Tl₃In₂Cl₂Br₃ [Cm] / PBEsol (remark: doubtful) / electron effective mass: 0.28 m_e
KNaCdSnS₄ [I4̄] / r2SCAN+D3(BJ)-ATM / electron effective mass: 0.31 m_e
MgSnN2 [I41/amd] / WC (remark: doubtful) / electron effective mass: 0.18 m_e
MgSeO [P213] / LDA (remark: doubtful) / electron effective mass: 1.06 m_e
GaAlB₂N₄ [R3m] / r2SCAN / electron effective mass: 0.41 m_e
CsNbO3 [R3m] / PBEsol / electron effective mass: 1.64 m_e
KNaBaSn [F-43m] / r2SCAN / electron effective mass: 0.35 m_e
Ge₃N₂O₃ [Cmcm] / HLE16 / electron effective mass: 0.24 m_e
ordered Sr₀.₅Ca₀.₅N₆ [F222] / PBEsol / electron effective mass: 0.79 m_e
K3Na2AgTe3 [Amm2] / r2SCAN+D4 / electron effective mass: 0.20 m_e
PbZnSSe [P63mc] / r2SCAN / electron effective mass: 0.99 m_e
BaSe₃ [Aea2] / r2SCAN / electron effective mass: 0.63 m_e
HgN₂ [C2/m] / r2SCAN / electron effective mass: 0.21 m_e
KGeP [P63mc] / TASK / electron effective mass: 0.33 m_e
CsRbCa2Bi2 [P4mm] / PBEsol / electron effective mass: 0.16 m_e
BeHgMg2S4 [R3m] / r2SCAN+rVV10+SOC / electron effective mass: 0.26 m_e
RbMgCsF₄ [I4mm] / TASK / electron effective mass: 0.72 m_e
Pb₂Hg₂Zn₃Te₇ [R3m] / SOGGA / electron effective mass: 0.56 m_e
Sb₃ScSe₂S₂Te₂ [Cm] / LDA / electron effective mass: 0.24 m_e
NaLi₃Cu₄S₄ [C2/m] / HSE12s / electron effective mass: 0.25 m_e
Fr2RbBiH6 [Fm-3m] / N12 / electron effective mass: 0.49 m_e
NaLiHgSiSe4 [I-4] / PBEsol / electron effective mass: 0.17 m_e
La₂CCl₂ [P3̄m1] / rVV10 / electron effective mass: 0.54 m_e
β-BaHfP₂O₈ / r2SCAN / electron effective mass: 0.73 m_e